We ran r²SCAN on MgZr12TlC6Te4 (P-6) and found that its shear modulus of elasticity is 87 GPa and its Young's modulus is 212 GPa.